Computed values

We ran DFT (PBEsol) on hexagonal ordered YTe0.5S0.5 in P63/mmc, no. 194 and found that its formation enthalpy is -1.8 eV/atom.